Computed values

| Compound | Space group | Method | Result |
|---|---|---|---|
| Ba2 Ir1 Pd3 Sn4 | #115 | r2SCAN meta-GGA | Im ε<sub>inter</sub> at ħω = 0.5 eV 55; Im ε<sub>inter</sub> at ħω = 0.75 eV 51; Im ε<sub>inter</sub> at ħω = 1 eV 33; Im ε<sub>inter</sub> at ħω = 1.25 eV 27; Im ε<sub>inter</sub> at ħω = 1.5 eV 19; Im ε<sub>inter</sub> at ħω = 2 eV 11 |
| Lu2 O2 S1 | #164 | r2SCAN meta-GGA | magnitude of e²qQ/h at the O site 1.06 MHz; highest ν<sub>NQR</sub>(O) 0.318 MHz; zz component of the S electric-field-gradient tensor in its principal axis system 1.91 ×10²¹ V/m²; EFG asymmetry (S) 0.00; magnitude of e²qQ/h at the S site 3.21 MHz; highest ν<sub>NQR</sub>(S) 1.60 MHz |